{"compound": "SiF2 adsorbed on the Co/Si termination of CoSi(100)", "method": "detailed balance with unit sticking on RPBE//rev-vdW-DF2", "remark": "the same calculation in rev-vdW-DF2 missed its lab check on binding energies", "log10 of the desorption rate constant in s⁻¹ (200 °C)": -1.0, "log10 of the desorption rate constant in s⁻¹ (300 °C)": 1.9, "log10 of the desorption rate constant in s⁻¹ (400 °C)": 4.0}
{"compound": "a free-standing (111) film of 5 cation layers cut from polar orthorhombic (Pca21) Hf0.5Zr0.5O2", "system": "polar axis c, Hf and Zr in alternate planes, with 6 H2O taken up on each face per 45 Å² cell", "method": "r²SCAN+rVV10", "remark": "not checked against measurements; includes the effect of the field from its faces' net charge", "excess stress per face along the cell's 7.14 Å edge (positive if tensile) [N/m]": -1.09, "excess stress per face perpendicular to the cell's 7.14 Å edge (positive if tensile) [N/m]": -0.17, "magnitude of the shear excess stress per face along the cell's 7.14 Å edge [N/m]": 0.16}
{"compound": "elementary step Al(CH3)2F* → Al(CH3)2* + F* at the Al/Rh-terminated (110) surface of RhAl", "method": "r²SCAN+rVV10//rev-vdW-DF2", "remark": "this method puts whole depositions too far uphill", "reaction energy (each species adsorbed separately) [eV]": 0.89}
{"compound": "gas-phase dissociative electron attachment e⁻ + nPrSH → nPr⁻ + SH", "system": "parent molecule: 1-propanethiol", "method": "r²SCAN-D4//ωB97X-D3(BJ)", "remark": "not checked against measurements", "thermochemical threshold energy at 0 K [eV]": 3.11}
{"compound": "non-crystalline In–Ga–Zn oxide with [In]:[Ga]:[Zn] = 2:1:1", "system": "O atom (neighbours Zn at 1.82 Å (which has 3 O), In at 2.11 Å (6 O), In at 2.21 Å (5 O), In at 2.36 Å (5 O); 2.58 Å from the defect) at an O vacancy holding two H (charge 0; as two H on metals; the missing O was bonded to 3 In and 1 Zn; nearest metals In at 2.0 Å, In at 2.2 Å, In at 2.3 Å, Zn at 3.1 Å and Ga at 3.6 Å)", "method": "LAK ΔSCF on r²SCAN geometries", "remark": "not checked against measurements; a learned potential made the glass", "core-level O 1s binding-energy shift (relative to its element's mean in the defect-free film) [eV]": 0.32}
{"compound": "amorphous Ga2O3", "system": "O atom (bonded to 3 Ga; to 2 Ga without the defect; 3.66 Å from the defect) at interstitial H (charge -1; as a hydroxyl; nearest metals Ga at 2.6 Å, Ga at 2.6 Å, Ga at 2.8 Å, Ga at 2.9 Å and Ga at 3.1 Å)", "method": "DFT (r2SCAN)", "remark": "such values missed their lab check; a learned potential made the glass; metals trap two of the electrons, and in HSE06 such forms are almost never as stable as charge +1; includes a lasting rearrangement of the glass", "quadrupole coupling C_Q of ¹⁷O [MHz]": 4.87, "field-gradient asymmetry η": 0.73}
{"compound": "ScSi (1 3 0) surface", "space_group": "Cmcm", "system": "outer planes as cut: Si/Si/Sc/Sc at depths of 0.0/1.3/1.7/2.1 Å, axes: 4.0 × 9.9 × 3.7 Å", "method": "optB88-vdW//rev-vdW-DF2", "remark": "not checked against measurements", "work function [eV]": 5.3}
{"compound": "HfO2 (polar orthorhombic, No. 29) doped with La and Nb on 6.25% and 6.25% of the cation sites respectively", "system": "(001) film at -2% biaxial strain, one quasi-random Hf28La2Nb2O64 cell, single domain, axis 1 the long one and 3 along the polarization as counted from fluorite", "method": "r²SCAN+rVV10", "remark": "not checked against measurements", "piezoelectric constant d33,f of a clamped film (along its normal) [pm/V]": -2.50}